DFT results

Task: estimate the PBEsol, with HSE06's band energies result for TlTmTe2 [#166] (carriers: electrons).
Answer: DOS effective mass m*_d of electrons with HSE06 band energies 2.57 m₀

Q: What does PBEsol, with HSE06's band energies give for Ca3Mg2Cu2As4 [#164] (carriers: electrons)?
A: The DOS effective mass m*_d of electrons with HSE06 band energies is 1.60 m₀.